Computed values

rev-vdW-DF2 predicts that the reaction RuO(PhEt)* → Ru(PhEt)* + O* on Ru(10-11) (PhEt: ethylbenzene) (remark: this method missed its lab check) has a reaction barrier measured from the adsorbed reactant of 0.38 eV.

RPBE//rev-vdW-DF2 gives *MoO2Cl2 → *MoO2Cl + *Cl on Mo(110) predosed with boron to 23.2 atoms nm⁻² (surface cell area 1.12 nm²) a reaction barrier measured from the adsorbed reactant of 0.69 eV, an E_TS relative to the gas-phase reactant of 0.22 eV and a ΔE_a,app (covered − clean), with gas-phase reference states of 2.61 eV.